Simulation summary

Crystal & Symmetry & measured & Functional & Remark & Result \\
\hline
AlCuO$_{2}$ & #194 & AlCuO2 (delafossite, R-3m): thermal conductivity 3.5 W/(m K) (298 K) & hybrid DFT (HSE06) & - & lattice thermal conductivity κ$_{a}$ at 300 K (Boltzmann transport, HSE06 hybrid functional) 49.60 W/m-K; BTE-calculated LTC along the b axis at 300 K using HSE06 49.60 W/m-K; phonon thermal conductivity along c at 300 K from Boltzmann transport calculations with the HSE06 hybrid functional 76.56 W/m-K; phonon mean-free-path at a normalised accumulated thermal conductivity of 0.5 at 300 K (Peierls–Boltzmann equation, HSE06) 85.0 nm; mean phonon thermal conductivity κ$_{ph}$ at 300 K for isotopically pure material (Boltzmann transport, HSE06) 59.80 W/m-K; relative weight of the four-phonon channel in the scattering of phonons that carry heat, from HSE06-based Boltzmann transport at 300 K 6.3 % \\
Ti$_{3}$Bi$_{4}$O$_{12}$ & #7 & - & hybrid DFT (HSE06) & - & lattice thermal conductivity κ$_{a}$ at 300 K (Boltzmann transport, HSE06 hybrid functional) 0.94 W/m-K; BTE-calculated LTC along the b axis at 300 K using HSE06 1.43 W/m-K; phonon thermal conductivity along c at 300 K from Boltzmann transport calculations with the HSE06 hybrid functional 1.43 W/m-K; phonon mean-free-path at a normalised accumulated thermal conductivity of 0.5 at 300 K (Peierls–Boltzmann equation, HSE06) 1.5 nm; mean phonon thermal conductivity κ$_{ph}$ at 300 K for isotopically pure material (Boltzmann transport, HSE06) 1.26 W/m-K; relative weight of the four-phonon channel in the scattering of phonons that carry heat, from HSE06-based Boltzmann transport at 300 K 20.5 % \\
güggenite (MgCu$_{2}$O$_{3}$) & - & - & hybrid DFT (HSE06) & without scattering by spins & lattice thermal conductivity κ$_{a}$ at 300 K (Boltzmann transport, HSE06 hybrid functional) 22.05 W/m-K; BTE-calculated LTC along the b axis at 300 K using HSE06 16.53 W/m-K; phonon thermal conductivity along c at 300 K from Boltzmann transport calculations with the HSE06 hybrid functional 12.60 W/m-K; mean phonon thermal conductivity κ$_{ph}$ at 300 K for isotopically pure material (Boltzmann transport, HSE06) 17.36 W/m-K; lattice contribution to the thermal conductivity at 300 K, maximum over all directions (Boltzmann transport, HSE06) 22.05 W/m-K \\
Nb$_{2}$FeMg$_{2}$O$_{8}$ & #15 & - & hybrid DFT (HSE06) & without scattering by spins & lattice thermal conductivity κ$_{a}$ at 300 K (Boltzmann transport, HSE06 hybrid functional) 3.50 W/m-K; BTE-calculated LTC along the b axis at 300 K using HSE06 3.96 W/m-K; phonon thermal conductivity along c at 300 K from Boltzmann transport calculations with the HSE06 hybrid functional 5.08 W/m-K; mean phonon thermal conductivity κ$_{ph}$ at 300 K for isotopically pure material (Boltzmann transport, HSE06) 4.19 W/m-K; lattice contribution to the thermal conductivity at 300 K, maximum over all directions (Boltzmann transport, HSE06) 5.24 W/m-K \\
CdMgSi$_{2}$As$_{4}$ & #82 & - & hybrid DFT (HSE06) & - & lattice thermal conductivity κ$_{a}$ at 300 K (Boltzmann transport, HSE06 hybrid functional) 10.95 W/m-K; BTE-calculated LTC along the b axis at 300 K using HSE06 10.95 W/m-K; phonon thermal conductivity along c at 300 K from Boltzmann transport calculations with the HSE06 hybrid functional 9.70 W/m-K; phonon mean-free-path at a normalised accumulated thermal conductivity of 0.5 at 300 K (Peierls–Boltzmann equation, HSE06) 277.2 nm; mean phonon thermal conductivity κ$_{ph}$ at 300 K for isotopically pure material (Boltzmann transport, HSE06) 10.73 W/m-K; relative weight of the four-phonon channel in the scattering of phonons that carry heat, from HSE06-based Boltzmann transport at 300 K 10.6 % \\
Sc$_{6}$SeO$_{12}$ & #148 & - & hybrid DFT (HSE06) & - & lattice thermal conductivity κ$_{a}$ at 300 K (Boltzmann transport, HSE06 hybrid functional) 5.45 W/m-K; BTE-calculated LTC along the b axis at 300 K using HSE06 5.45 W/m-K; phonon thermal conductivity along c at 300 K from Boltzmann transport calculations with the HSE06 hybrid functional 6.85 W/m-K; phonon mean-free-path at a normalised accumulated thermal conductivity of 0.5 at 300 K (Peierls–Boltzmann equation, HSE06) 29.4 nm; mean phonon thermal conductivity κ$_{ph}$ at 300 K for isotopically pure material (Boltzmann transport, HSE06) 5.93 W/m-K; relative weight of the four-phonon channel in the scattering of phonons that carry heat, from HSE06-based Boltzmann transport at 300 K 15.0 % \\
CuLi$_{2}$Sb & #63 & - & hybrid DFT (HSE06) & without scattering by electrons; metallic, and in good metals electrons carry most of the heat; the lattice part leaves out scattering by electrons, so may be too high & lattice thermal conductivity κ$_{a}$ at 300 K (Boltzmann transport, HSE06 hybrid functional) 1.95 W/m-K; BTE-calculated LTC along the b axis at 300 K using HSE06 1.89 W/m-K; phonon thermal conductivity along c at 300 K from Boltzmann transport calculations with the HSE06 hybrid functional 4.34 W/m-K; mean phonon thermal conductivity κ$_{ph}$ at 300 K for isotopically pure material (Boltzmann transport, HSE06) 2.75 W/m-K; lattice contribution to the thermal conductivity at 300 K, maximum over all directions (Boltzmann transport, HSE06) 4.34 W/m-K \\
ScBiSr$_{2}$O$_{6}$ & #14 & - & hybrid DFT (HSE06) & - & lattice thermal conductivity κ$_{a}$ at 300 K (Boltzmann transport, HSE06 hybrid functional) 3.76 W/m-K; BTE-calculated LTC along the b axis at 300 K using HSE06 3.59 W/m-K; phonon thermal conductivity along c at 300 K from Boltzmann transport calculations with the HSE06 hybrid functional 3.86 W/m-K; phonon mean-free-path at a normalised accumulated thermal conductivity of 0.5 at 300 K (Peierls–Boltzmann equation, HSE06) 46.5 nm; mean phonon thermal conductivity κ$_{ph}$ at 300 K for isotopically pure material (Boltzmann transport, HSE06) 3.75 W/m-K; relative weight of the four-phonon channel in the scattering of phonons that carry heat, from HSE06-based Boltzmann transport at 300 K 8.1 % \\
TiHfZn$_{2}$N$_{4}$ & #31 & - & hybrid DFT (HSE06) & - & lattice thermal conductivity κ$_{a}$ at 300 K (Boltzmann transport, HSE06 hybrid functional) 21.80 W/m-K; BTE-calculated LTC along the b axis at 300 K using HSE06 18.73 W/m-K; phonon thermal conductivity along c at 300 K from Boltzmann transport calculations with the HSE06 hybrid functional 18.50 W/m-K; phonon mean-free-path at a normalised accumulated thermal conductivity of 0.5 at 300 K (Peierls–Boltzmann equation, HSE06) 186.1 nm; mean phonon thermal conductivity κ$_{ph}$ at 300 K for isotopically pure material (Boltzmann transport, HSE06) 20.12 W/m-K; relative weight of the four-phonon channel in the scattering of phonons that carry heat, from HSE06-based Boltzmann transport at 300 K 4.2 % \\
orthorhombic BaNiO3 & Pnma & - & hybrid DFT (HSE06) & - & lattice thermal conductivity κ$_{a}$ at 300 K (Boltzmann transport, HSE06 hybrid functional) 38.90 W/m-K; BTE-calculated LTC along the b axis at 300 K using HSE06 2.76 W/m-K; phonon thermal conductivity along c at 300 K from Boltzmann transport calculations with the HSE06 hybrid functional 3.02 W/m-K; phonon mean-free-path at a normalised accumulated thermal conductivity of 0.5 at 300 K (Peierls–Boltzmann equation, HSE06) 18.2 nm; mean phonon thermal conductivity κ$_{ph}$ at 300 K for isotopically pure material (Boltzmann transport, HSE06) 16.55 W/m-K; relative weight of the four-phonon channel in the scattering of phonons that carry heat, from HSE06-based Boltzmann transport at 300 K 7.9 % \\
Fe3Al2Si3 & P-1 & - & hybrid DFT (HSE06) & - & lattice thermal conductivity κ$_{a}$ at 300 K (Boltzmann transport, HSE06 hybrid functional) 13.33 W/m-K; BTE-calculated LTC along the b axis at 300 K using HSE06 14.31 W/m-K; phonon thermal conductivity along c at 300 K from Boltzmann transport calculations with the HSE06 hybrid functional 13.39 W/m-K; phonon mean-free-path at a normalised accumulated thermal conductivity of 0.5 at 300 K (Peierls–Boltzmann equation, HSE06) 56.6 nm; mean phonon thermal conductivity κ$_{ph}$ at 300 K for isotopically pure material (Boltzmann transport, HSE06) 13.99 W/m-K; relative weight of the four-phonon channel in the scattering of phonons that carry heat, from HSE06-based Boltzmann transport at 300 K 3.5 % \\
La6RhO12 & R-3 & - & hybrid DFT (HSE06) & without scattering by spins & lattice thermal conductivity κ$_{a}$ at 300 K (Boltzmann transport, HSE06 hybrid functional) 2.26 W/m-K; BTE-calculated LTC along the b axis at 300 K using HSE06 2.26 W/m-K; phonon thermal conductivity along c at 300 K from Boltzmann transport calculations with the HSE06 hybrid functional 2.77 W/m-K; mean phonon thermal conductivity κ$_{ph}$ at 300 K for isotopically pure material (Boltzmann transport, HSE06) 2.43 W/m-K; lattice contribution to the thermal conductivity at 300 K, maximum over all directions (Boltzmann transport, HSE06) 2.77 W/m-K \\